Calculated properties

r²SCAN predicts that WTa₄C₅ (space group R3̄m, no. 166) ((0001) in-plane biaxial strain of -0.75%) has a density of states within about 0.2 eV of the Fermi level of 0.323 states/eV per atom, an energy relative to the unstrained cell of 2.508 meV/atom and a mean in-plane stress, positive in tension of -4.771 GPa.
GGA-PBE predicts that LuLaH₆ (space group R3̄m, no. 166) has a density of 7.149 g/cm³, a mean distance to the nearest neighbour of 2.200 Å, a lattice constant a of 3.734 Å, a lattice constant c of 18.46 Å and a mean distance from the Lu site to its 8 nearest neighbours of 2.215 Å.